Computed values

When tetragonal AlPtCa in P4/nmm is calculated with MACE-MPA-0 (machine-learned potential) (remark: without LO-TO splitting), the ω_max(Γ) is 302 cm-1.
When tetragonal CoMnTe2 in P-4m2 is calculated with rVV10 (remark: doubtful; without LO-TO splitting), the ω_max(Γ) is 258 cm-1.
We ran GGA-PBEsol on MnGaB in Cmmm (remark: without LO-TO splitting) and found that its ω_max(Γ) is 969 cm-1.
When monoclinic HfCu2Ba2S5 in C2/m is calculated with PET-MAD-S 1.6 (machine-learned potential) (remark: without LO-TO splitting), the ω_max(Γ) is 326 cm-1.
When orthorhombic CuAsSe2 in Pna21 is calculated with PET-OMAD-S (machine-learned potential) (remark: doubtful: it relaxed to a cell whose proportions differ from the given one's by over 8%; without LO-TO splitting), the ω_max(Γ) is 234 cm-1.
We ran GGA-PBEsol on rhombohedral Al4NiRh2 in R-3m (remark: without LO-TO splitting) and found that its ω_max(Γ) is 360 cm-1.
We ran GGA-PBEsol on tetragonal WTa2Si2 in P4/mbm (remark: without LO-TO splitting) and found that its ω_max(Γ) is 477 cm-1.
We ran GGA-PBEsol on trigonal Zn6RuCa2 in P-3m1 (remark: without LO-TO splitting) and found that its ω_max(Γ) is 227 cm-1.
When Mg3Y3Zn2Al in P-62m is calculated with GGA-PBEsol (remark: without LO-TO splitting), the ω_max(Γ) is 312 cm-1.
We ran GGA-PBEsol on Pt6Cu5Al in Cmmm (remark: without LO-TO splitting) and found that its ω_max(Γ) is 316 cm-1.
We ran GGA-PBEsol on monoclinic Mo2AsS2 in P21/m (remark: without LO-TO splitting) and found that its ω_max(Γ) is 446 cm-1.
We ran PET-OMAD-S (machine-learned potential) on Ru4RhAl5 in P4/mmm (remark: without LO-TO splitting) and found that its ω_max(Γ) is 365 cm-1.
We ran GGA-PBEsol on HfPd5Cu2 in I4/mmm (remark: without LO-TO splitting) and found that its ω_max(Γ) is 227 cm-1.
When tetragonal TiTa2O6 in P42/mnm is calculated with MACE-MPA-0 (machine-learned potential) (remark: without LO-TO splitting), the ω_max(Γ) is 660 cm-1.
We ran PET-MAD-S 1.6 (machine-learned potential) on rhombohedral Ga4InAs2Sb3 in R3m (remark: without LO-TO splitting) and found that its ω_max(Γ) is 260 cm-1.
We ran PET-MAD-S 1.6 (machine-learned potential) on Si3C2Ge in Pmn21 (remark: without LO-TO splitting) and found that its ω_max(Γ) is 833 cm-1.
We ran MACE-MPA-0 (machine-learned potential) on tetragonal MoNb7 in I4/mmm (remark: without LO-TO splitting) and found that its ω_max(Γ) is 223 cm-1.
When orthorhombic AuAg3S2 in Ibam is calculated with PET-OMAD-S (machine-learned potential) (remark: doubtful: it relaxed to a cell whose proportions differ from the given one's by over 8%; without LO-TO splitting), the ω_max(Γ) is 287 cm-1.
We ran GGA-PBEsol on TlHfS2F in P21/m (remark: without LO-TO splitting) and found that its ω_max(Γ) is 511 cm-1.
When hexagonal Ag2AuPt in P-6m2 is calculated with GGA-PBEsol (remark: without LO-TO splitting), the ω_max(Γ) is 180 cm-1.
We ran EAM (force field) on orthorhombic W4TaTi3 in Cmm2 (remark: without LO-TO splitting) and found that its ω_max(Γ) is 275 cm-1.
We ran GGA-PBEsol on tetragonal InAu4Sc5 in P4/mmm (remark: without LO-TO splitting) and found that its ω_max(Γ) is 255 cm-1.
We ran MEAM (force field) on hexagonal NiFe2Mn in P-6m2 (remark: without LO-TO splitting) and found that its ω_max(Γ) is 262 cm-1.
When tetragonal Rh3Ti2 in I4/mmm is calculated with PET-OMAD-S (machine-learned potential) (remark: without LO-TO splitting), the ω_max(Γ) is 289 cm-1.
We ran GGA-PBEsol on tetragonal Ni5ZrSc4 in P4/mmm (remark: without LO-TO splitting) and found that its ω_max(Γ) is 263 cm-1.
We ran GGA-PBEsol on monoclinic BiTl5Te4 in C2/m (remark: without LO-TO splitting) and found that its ω_max(Γ) is 109 cm-1.
We ran r²SCAN on tetragonal GaNi3Pt4 in I4/mmm (remark: doubtful; without LO-TO splitting) and found that its ω_max(Γ) is 243 cm-1.
When tetragonal Ni4Ta3 in I4/mmm is calculated with MACE-MPA-0 (machine-learned potential) (remark: without LO-TO splitting), the ω_max(Γ) is 187 cm-1.
When monoclinic Y8C4Bi in C2/m is calculated with PET-OMat-S (machine-learned potential) (remark: without LO-TO splitting), the ω_max(Γ) is 453 cm-1.
We ran PET-OMat-S+D3(BJ) (machine-learned potential) on orthorhombic MgCa2Se3 in Immm (remark: without LO-TO splitting) and found that its ω_max(Γ) is 237 cm-1.
We ran MACE-MPA-0 (machine-learned potential) on monoclinic Sn6AsTe3S2 in C2/m (remark: without LO-TO splitting) and found that its ω_max(Γ) is 138 cm-1.
We ran GGA-PBEsol on cubic CuBaAs in P213 (remark: without LO-TO splitting) and found that its ω_max(Γ) is 215 cm-1.